compound, symmetry, method, magnetization [T], spin polarisation P(E_F) [%]
SrY, P4/nmm, r²SCAN, 0.035, -31